Task: estimate the HISS + transition-state theory with r2SCAN prefactors result for an O vacancy holding two H in amorphous InGaZnO4 of low density (5.53 g/cm³) (mean over sites) (remark: a learned potential made the glass; not checked against measurements).
Answer: log10 of the lowest-barrier hop rate per second, two H on metals → one H on metal + hydroxyl, charge 0, 100 °C -11.6, log10 of the lowest-barrier hop rate per second, two H on metals → one H on metal + hydroxyl, charge 0, 250 °C -4.6 and log10 of the lowest-barrier hop rate per second, two H on metals → one H on metal + hydroxyl, charge 0, 400 °C -0.5